| Compound | Symmetry | Method | Result |
|---|---|---|---|
| Sc3Y2 | R-3m | r2SCAN | shortest Sc–Sc distance 3.32 Å; shortest Y–Y distance 3.43 Å |
| Zn2AsPO7 | Cm | r2SCAN | CBM effective mass 0.40 m_e |